compound & system & theory & remark & result \\
\hline
Al in place of Hf in a stack of (010) monoclinic HfO₂ between (110) W electrodes & interface 1, 3.0 Å from the electrode's outermost plane, site with 5 O neighbours, 9.4×10¹³ per cm² & PBEsol & one site in one model; not checked against measurements & formation energy at the electrode's Fermi level (against fcc Al and hcp Hf) 0.88 eV \\
interstitial oxygen in an m-ZrO₂(010) stack contacted on both sides by TiN(001) electrodes, with an O excess of 5.5 nm⁻² & at a distance of 10.4 Å from the surface atomic plane of the electrode at interface 1, within monoclinic ZrO₂, areal concentration 9.2×10¹³ cm⁻² & r2SCAN & one site in one model; the defect moves or rebonds away from this site; a lone defect's would differ; only one void was searched; not checked against measurements & formation energy at the electrode's Fermi level (against O2 molecules) -0.51 eV \\
O vacancy in a sandwich of amorphous HfO₂ between Ti₃AlC(001) electrodes & site in the amorphous HfO₂ film with 4 Hf bonds, 5.3 Å from the electrode's outermost plane at interface 2, 7.2×10¹³ cm⁻² & HSE06 & one site in one model; run without spin; not checked against measurements & formation energy at the electrode's Fermi level (against O2 molecules) 6.61 eV; scavenging energy to move this site's O into the electrode (negative if favourable) (between the electrode's inner atoms) 2.39 eV; scavenging energy to move this site's O into the electrode (negative if favourable) (in a vacancy of C that the electrode already has) 1.04 eV; energy to move this site's O to the nearer interface (negative if favourable) 1.33 eV \\
interstitial O in a stack of monoclinic HfO2(010) between Mo(110) electrodes with 5.6 more O per nm² & 1.5 Å from the outermost electrode layer at interface 2, areal density 9.4×10¹³ cm⁻² & LAK & one site in one model; not checked against measurements & formation energy at the electrode's Fermi level (against O2 molecules) -3.80 eV \\
interstitial O in a stack of amorphous Ta₂O₅ sandwiched between TiN(001) electrodes & 1.9 Å from the outermost electrode layer at interface 2, areal density 8.6×10¹³ cm⁻² & PBEsol & one site in one model; not checked against measurements & formation energy at the electrode's Fermi level (against O2 molecules) -2.68 eV \\
an N vacancy in a stack of amorphous HfO2 between TaN(001) electrodes with 4.8 more O per nm² & in the electrode's outer plane at interface 1, at a site bonded to 1 Hf + 5 Ta, 8.0×10¹³ per cm² & LAK & one site in one model; includes a wider rearrangement of the stack; not checked against measurements & formation energy at the electrode's Fermi level (against N2 molecules) 1.89 eV \\
Si on Ti's site in a stack of orthorhombic Hf0.5Zr0.5O2 between TiN(111) electrodes with 5.6 more O per nm² & in the electrode's outer plane at interface 1, at a site bonded to 3 N + 3 O, 6.3×10¹³ per cm² & PBEsol & one site in one model; not checked against measurements & formation energy at the electrode's Fermi level (against Si and hcp Ti) 3.64 eV \\
a Ti vacancy in a stack of amorphous HfO2 between TiN(001) electrodes & in the electrode's outer plane at interface 1, at a site bonded to 5 N + 1 O, 8.6×10¹³ per cm² & LAK & one site in one model; not checked against measurements & formation energy at the electrode's Fermi level (against hcp Ti) 3.63 eV \\